Computed values

Crystal  Symmetry  System  Method  Remark  Result
orthorhombic CuRbS3Th  Cmcm  -  PBEsol  -  energy of formation -1.51 eV/atom
WC  P63mc  on the lattice of WN  LDA  -  mean Fermi velocity 3.710 10⁵ m/s
orthorhombic Nb2O6SrTa  Amm2  [001] axis strained by +1.6%, remaining dimensions unchanged  SevenNet-l3i5 (machine-learned potential)  -  energy relative to the unstrained cell 2.496 meV/atom; uniaxial stress, positive in tension 3.745 GPa
rhombohedral GaO3Sc  R32  +2.4% isotropic strain within the (0001) plane  PBE  -  strain normal to the (0001) plane -1.984 %
TiWO5  I4mm  at 20 GPa  PBE+SOC  -  calculated band gap 1.10 eV
rhombohedral Ag3Al2Cu3  R-3m  -  PET-OMat-S (machine-learned potential)  -  energy of formation -0.05 eV/atom
monoclinic Au7Cu  C2/m  +1% isotropic strain within the (100) plane  LDA  doubtful: the k-mesh, or the interpolation on it, may be too coarse  density of states within about 0.2 eV of the Fermi level 0.251 states/eV per atom
trigonal C3GePb4  P3m1  -  PBE  doubtful: it includes the strain energy of another functional's geometry  energy of formation 1.25 eV/atom